First-principles data

We ran DFT-r2SCAN on Sc4Nb2Ga3C3 (C2/c, no. 15) and found that its volume per atom is 16.0 Å3/atom.
We ran DFT-r2SCAN on ScRh2In (P4/mmm, no. 123) and found that its volume per atom is 16.3 Å3/atom.
When Zr4FeCu3 (P4/mmm) is calculated with DFT-r2SCAN, the volume per atom is 17.2 Å3/atom.
When MnPd14Sn (P4/mmm) is calculated with DFT-r2SCAN, the volume per atom is 15.2 Å3/atom.
When Sr2Pt3ZnGa4 (P-4m2, no. 115) is calculated with DFT-r2SCAN, the volume per atom is 19.9 Å3/atom.
When Sr3Cu4Ga4 (Immm, no. 71) is calculated with DFT-r2SCAN, the volume per atom is 21.6 Å3/atom.
We ran DFT-r2SCAN on Y2ZnGa2 (C2/m, no. 12) and found that its volume per atom is 21.3 Å3/atom.
We ran DFT-r2SCAN on Hf5Nb (P-62m, no. 189) and found that its volume per atom is 21.7 Å3/atom.
We ran r²SCAN+rVV10 on C14H15ClN2O (P-1, no. 2) and found that its volume per atom is 9.1 Å3/atom.
When Sr2AuIn (P4/mmm, no. 123) is calculated with DFT-r2SCAN, the volume per atom is 30.5 Å3/atom.
We ran DFT-r2SCAN on SrMg2MnH8 (P-3m1, no. 164) and found that its volume per atom is 9.8 Å3/atom.
We ran DFT-r2SCAN on La2W3Si4 (P21/c, no. 14) and found that its volume per atom is 18.1 Å3/atom.